With r2SCAN, we obtain for Au4Y3Si4 (Immm, no. 71) a mean interband ε″ (800–2500 nm) of 30.
Calculations on IrMg3 (P6_3/mmc, no. 194) with r2SCAN yield an interband imaginary permittivity ε″ at 0.5 eV of 50, an interband imaginary permittivity ε″ at 0.75 eV of 45, an interband imaginary permittivity ε″ at 1 eV of 30, an interband imaginary permittivity ε″ at 1.25 eV of 29, an interband imaginary permittivity ε″ at 1.5 eV of 20 and an interband imaginary permittivity ε″ at 2 eV of 17.